Si3Ge5 in P-43m by GFN1-xTB (tight binding) -> K0 74 GPa
TiAl2 in I41/amd, (001) surface, 18.1 Å film by PBEsol -> electron work function 4.33 eV
ZrTa5C6 in P-3m1, trigonal, neutral C monovacancy (site 2 of 3), 36-atom cell, chemical potentials of the pure elements by rev-vdW-DF2 (remark: doubtful: it includes the strain energy of another functional's geometry) -> defect formation enthalpy ΔHf 0.67 eV
MoSi4C5 in R3m, rhombohedral, N substituting for C (site 1 of 5), doped with 6.67% nitrogen by r²SCAN (remark: doubtful: the average over energy may be far from the value at the Fermi level itself, and can even change the other way) -> N(E) within ~0.4 eV of EF 0.188 states/eV per atom
NbCrAlC in P6_3mc, hexagonal, Cl substituting for C, substituted fraction x = 1/8 by PBE -> N(E) within ~0.4 eV of EF 0.599 states/eV per atom
SnSi5C6 in P3m1, trigonal, N substituting for C (site 1 of 6), substituted fraction x = 1/18 by PBEsol -> computed HOMO-LUMO gap 0.000 eV
Li2AgAlN2 in Pmn21, (100) surface, 8.0 Å film by LDA (remark: doubtful: the cells may differ in a second way, such as a distortion that only some of them made, so their differences needn't come from the stated change) -> ionization energy 3.65 eV
(11-20)-oriented BeCdSSe surface in R3m, rhombohedral, 7.7 Å thick by TPSS (remark: doubtful: it includes the strain energy of another functional's geometry) -> surface energy γ 0.24 J/m^2